First-principles data

Ta2Se3 (space group P21/m, #11), r2SCAN structure, axes b < a < c | LAK + Boltzmann transport with a constant mean free path (remark: the same calculation in r2SCAN missed its lab check; so anisotropic that a polycrystal's value can lie far from the mean) | Hall carrier density at 295 K from the absolute value of the average Hall coefficient 1.21 ×10²² cm⁻³ | 295 K Hall mobility per nm of MFP 1.32 cm2/V·s
SrCu2Sn2 (space group C2/m, #12), r2SCAN structure, axes b < c < a | r²SCAN + SOC + Boltzmann transport with a constant mean free path (remark: the same calculation in r2SCAN missed its lab check) | Hall carrier density at 295 K from the absolute value of the average Hall coefficient 2.86 ×10²² cm⁻³ | 295 K Hall mobility per nm of MFP 1.37 cm2/V·s
LaNiIn (space group P-62m, #189), r2SCAN structure | HSE06 + Boltzmann transport with a constant mean free path (remark: the same calculation in r2SCAN missed its lab check; so anisotropic that a polycrystal's value can lie far from the mean) | Hall carrier density at 295 K from the absolute value of the average Hall coefficient 1.52 ×10²² cm⁻³ | 295 K Hall mobility per nm of MFP 2.45 cm2/V·s
TaRh2 (space group Pnma), r2SCAN structure, axes b < a < c | r²SCAN + SOC + Boltzmann transport with a constant mean free path (remark: the same calculation in r2SCAN missed its lab check) | Hall carrier density at 295 K from the absolute value of the average Hall coefficient 0.807 ×10²² cm⁻³ | 295 K Hall mobility per nm of MFP 2.98 cm2/V·s
AuCu3-type YPd3, r2SCAN structure | HSE06 + Boltzmann transport with a constant mean free path (remark: the same calculation in r2SCAN missed its lab check) | Hall carrier density at 295 K from the absolute value of the average Hall coefficient 4.90 ×10²² cm⁻³ | 295 K Hall mobility per nm of MFP 0.761 cm2/V·s
La10Si8O3 (space group P6/mmm), r2SCAN structure | LAK + Boltzmann transport with a constant mean free path (remark: the same calculation in r2SCAN missed its lab check) | Hall carrier density at 295 K from the absolute value of the average Hall coefficient 1.89 ×10²² cm⁻³ | 295 K Hall mobility per nm of MFP 0.881 cm2/V·s
PdCu4 (space group P42/m, #84), r2SCAN structure | PBEsol + Boltzmann transport with a constant mean free path (remark: the same calculation in r2SCAN missed its lab check) | Hall carrier density at 295 K from the absolute value of the average Hall coefficient 26.9 ×10²² cm⁻³ | 295 K Hall mobility per nm of MFP 0.233 cm2/V·s
HfI3 (hafnium triiodide) (space group P63/mcm, #193), r2SCAN structure | HSE06 + Boltzmann transport with a constant mean free path (remark: the same calculation in r2SCAN missed its lab check; without dispersion, so weakly bound layers or chains may lie too far apart; this method found a gap on its coarse mesh, which may be false; so anisotropic that a polycrystal's value can lie far from the mean; numerically unsure, as it hardly conducts in one direction) | Hall carrier density at 295 K from the absolute value of the average Hall coefficient 0.00570 ×10²² cm⁻³
La4B4Cl5 (space group C2/m), r2SCAN structure, axes b < c < a | r²SCAN + SOC + Boltzmann transport with a constant mean free path (remark: the same calculation in r2SCAN missed its lab check; may not be converged; so anisotropic that a polycrystal's value can lie far from the mean; numerically unsure, as it hardly conducts in one direction) | Hall carrier density at 295 K from the absolute value of the average Hall coefficient 0.0385 ×10²² cm⁻³
La3Pt3Bi4 (space group I-43d, #220), r2SCAN structure | PBEsol + Boltzmann transport with a constant mean free path (remark: the same calculation in r2SCAN missed its lab check; without dispersion, so weakly bound layers or chains may lie too far apart) | Hall carrier density at 295 K from the absolute value of the average Hall coefficient 1.07 ×10²² cm⁻³ | 295 K Hall mobility per nm of MFP 1.49 cm2/V·s
BaZn2Si2 (space group I4/mmm, #139), r2SCAN structure | r²SCAN + SOC + Boltzmann transport with a constant mean free path (remark: the same calculation in r2SCAN missed its lab check) | Hall carrier density at 295 K from the absolute value of the average Hall coefficient 0.958 ×10²² cm⁻³ | 295 K Hall mobility per nm of MFP 2.26 cm2/V·s
Nb3AsTe3 (space group P63/m), r2SCAN structure | LAK + Boltzmann transport with a constant mean free path (remark: the same calculation in r2SCAN missed its lab check; so anisotropic that a polycrystal's value can lie far from the mean) | Hall carrier density at 295 K from the absolute value of the average Hall coefficient 0.407 ×10²² cm⁻³ | 295 K Hall mobility per nm of MFP 2.87 cm2/V·s